Calculated properties

| compound | symmetry | functional | result |
|---|---|---|---|
| SrZnAl₃ | I4mm, #107 | r²SCAN | calculated density 3.70 g cm⁻³; ΔE vs. competing phases -23 meV/atom; E_coh 3.13 eV per atom; DOS(EF) 0.24 per eV per atom |
| 2H-copper scandium oxide | - | r²SCAN+rVV10 | calculated density 4.63 g cm⁻³; ΔE vs. competing phases 24 meV/atom; E_coh 6.13 eV per atom |
| Ba5B4O10F2 | C2/c | DD-r²SCANH with spin-orbit coupling | DD-r²SCANH Eg(min. direct) − Eg(fundamental) 0.02 eV |
| Cu₂InBSe₄ | I4̄, #82 | strained cells' levels (r²SCAN, without spin-orbit coupling) | hole deformation potential 1.6 eV |
| cation-ordered wurtzite Zn₃WN₄ | - | r²SCAN | modulus of rigidity (G) 67 GPa; elastic modulus (E) 176 GPa |
| NaInBi | P4/nmm, #129 | r²SCAN+rVV10 | width of the photon-energy range with indefinite permittivity 0.50 eV; C*ab 5; lightness in CIE L*a*b* colour space 73; a* (redness/greenness) 4; b* (yellowness/blueness) 2; smallest principal value of ħω_p 1.62 eV |
| Na₂MgSnS₄ | P2/m, #10 | HSE06 | calculated band gap Eg 1.6 eV |
| Li₆Mg₃CrGe₂O₁₂ | P1, #1 | r²SCAN+U | lowest Γ-point optical vibrational wavenumber 104 1/cm |